DFT results

We ran HSE06+D3 on CeCoIn₅ (space group P4/mmm) and found that its spin moment of Ce is 1.05 μB and its spin moment of Co is 1.76 μB.